orthorhombic K₂CuBr₂Cl₂ in Cmmm, no. 65 was studied in r2SCAN+rVV10, where its electron effective mass along a equals 2.2 m_e and its electron effective mass along [010] equals 5.8 m_e.
rhombohedral Rb₃(B₁₂H₁₂)Cl in R-3m, no. 166 was studied in r²SCAN, where its me* (∥ ab) equals 0.44 m_e and its conduction-band effective mass along c equals 0.50 m_e.
monoclinic Ag₂PtBr₈ in C2/m, no. 12 was studied in r2SCAN+rVV10, where its electron effective mass at 22° from [101] equals 0.62 m_e, its electron effective mass at 5° from [10−1] equals 4.3 m_e and its electron effective mass along [010] equals 5.8 m_e.
Within r2SCAN+U, rhombohedral Rb₂MnZr₃O₈ in R3m, no. 160 is found to have a me* (∥ ab) of 1.5 m_e and a conduction-band effective mass along c of 14 m_e.
tetragonal protactinium tetrafluoride (PaF₄) in P-42₁c, no. 114 was studied in r²SCAN, where its me* (∥ ab) equals 24 m_e and its conduction-band effective mass along c equals 7.3 m_e.
Within r2SCAN+rVV10, tetragonal FrBr₂ in I4/mmm, no. 139 is found to have a me* (∥ ab) of 6.8 m_e and a conduction-band effective mass along c of 0.59 m_e.
Within r2SCAN+rVV10, monoclinic RbPbNbS₄ in P2₁/m, no. 11 is found to have a me* at 9° from a of 1.4 m_e, an electron effective mass along [010] of 2.3 m_e and an effective electron mass at 9° to the ab-plane normal of 11 m_e.
Within r²SCAN, monoclinic Cu₂TiSe₃ in C2/m, no. 12 is found to have an electron effective mass along [010] of 0.62 m_e, an electron effective mass at 14° from [101] of 1.4 m_e and an effective electron mass at 29° to the c direction of 8.5 m_e.
Within r2SCAN+U+rVV10, NH4FeBr3 in P1 is found to have an electron effective mass at 3° from [1−10] of 3.9 m_e and an electron effective mass at 10° from [110] of 4.8 m_e.
Within r2SCAN+rVV10, Sn3(P2O7)2 in P-1 is found to have an electron effective mass along a of 0.74 m_e, an electron effective mass at 2° from the normal to the ac plane of 9.0 m_e and an effective electron mass along c* of 28 m_e.
monoclinic NaLi₄TaO₅ in C2/m, no. 12 was studied in r²SCAN, where its electron effective mass along [010] equals 0.53 m_e, its electron effective mass at 26° from [101] equals 1.6 m_e and its electron effective mass at 2° from [10−1] equals 19 m_e.
Within r2SCAN+rVV10, hexagonal GaAlTe₂ in P-6m2, no. 187 is found to have a me* (∥ ab) of 0.31 m_e and a conduction-band effective mass along c of 1.1 m_e.
Within r²SCAN, tetragonal Sr₃CaCl₄F₄ in P4mm, no. 99 is found to have a me* (∥ ab) of 0.48 m_e and a conduction-band effective mass along c of 1.0 m_e.
Within r²SCAN, tetragonal Li₄OCl₂ in I4/mmm, no. 139 is found to have a me* (∥ ab) of 0.54 m_e and a conduction-band effective mass along c of 0.60 m_e.
hexagonal Cs₄RbNaBi₂ in P-6m2, no. 187 was studied in r2SCAN+rVV10, where its me* (∥ ab) equals 0.15 m_e and its conduction-band effective mass along c equals 0.17 m_e.
KNaAgPS4 in I-4 was studied in r²SCAN, where its me* (∥ ab) equals 1.6 m_e and its conduction-band effective mass along c equals 0.77 m_e.
Li3Y3MnS8 in R-3m was studied in r²SCAN, where its me* (∥ ab) equals 0.86 m_e and its conduction-band effective mass along c equals 1.1 m_e.
Within r²SCAN, rhombohedral LaCoH₆ in R-3m, no. 166 is found to have a me* (∥ ab) of 0.74 m_e and a conduction-band effective mass along c of 0.82 m_e.
Within r2SCAN+rVV10, orthorhombic Rb₂KCaBr₅ in Immm, no. 71 is found to have an electron effective mass along a of 0.41 m_e, a conduction-band effective mass along c of 0.43 m_e and an electron effective mass along [010] of 0.46 m_e.
Cs3Y2I9 in P63/mmc was studied in r2SCAN+rVV10, where its me* (∥ ab) equals 0.90 m_e and its conduction-band effective mass along c equals 0.94 m_e.
tetragonal Cs₂AmCl₆ in I4/mmm, no. 139 was studied in r2SCAN+rVV10, where its me* (∥ ab) equals 5.3 m_e and its conduction-band effective mass along c equals 5.8 m_e.
Within r²SCAN, Cu3(PO4)2·H2O in C2/c is found to have an effective electron mass at 2° to the c direction of 13 m_e and an electron effective mass along [010] of 16 m_e.
monoclinic SnSbS₂Cl in P2₁/m, no. 11 was studied in r2SCAN+rVV10, where its electron effective mass along [010] equals 0.11 m_e, its electron effective mass along a equals 3.5 m_e and its effective electron mass along c* equals 27 m_e.
PbCl2-type thorium disulfide was studied in r²SCAN, where its conduction-band effective mass along c equals 0.67 m_e, its electron effective mass along a equals 0.71 m_e and its electron effective mass along [010] equals 1.2 m_e.
Within r2SCAN+rVV10, trigonal beryllium sulfide (BeS) in P-3m1, no. 164 is found to have a me* (∥ ab) of 0.36 m_e and a conduction-band effective mass along c of 5.2 m_e.
Within r²SCAN, monoclinic Ca₂AgO₃ in C2/m, no. 12 is found to have an electron effective mass along [010] of 0.15 m_e, a me* at 16° from a of 5.8 m_e and an effective electron mass at 16° to the ab-plane normal of 31 m_e.
Within r2SCAN+rVV10, rhombohedral HgScBr₃ in R-3, no. 148 is found to have a me* (∥ ab) of 2.5 m_e and a conduction-band effective mass along c of 12 m_e.
Within r²SCAN, monoclinic RbNaSnO₃ in C2/c, no. 15 is found to have an effective electron mass at 3° to the ab-plane normal of 0.36 m_e, an electron effective mass along [010] of 0.42 m_e and a me* at 3° from a of 0.46 m_e.
Within r2SCAN+rVV10, orthorhombic CsAuNpS₃ in Cmcm, no. 63 is found to have an electron effective mass along a of 1.8 m_e and a conduction-band effective mass along c of 6.5 m_e.
monoclinic Ra₃IrO₆ in C2/m, no. 12 was studied in r²SCAN, where its electron effective mass along [010] equals 1.1 m_e, its effective electron mass at 4° to the c direction equals 1.6 m_e and its effective electron mass at 4° to the a* axis equals 7.4 m_e.
Within r²SCAN, monoclinic LiPtF₅ in C2/c, no. 15 is found to have a conduction-band effective mass along c of 0.60 m_e, a me* (⊥ bc) of 17 m_e and an electron effective mass along [010] of 31 m_e.
Within r2SCAN+rVV10, Ag2TiTe3 in C2/m is found to have an electron effective mass along [010] of 0.68 m_e, an electron effective mass at 14° from [101] of 1.5 m_e and an effective electron mass at 33° to the c direction of 7.9 m_e.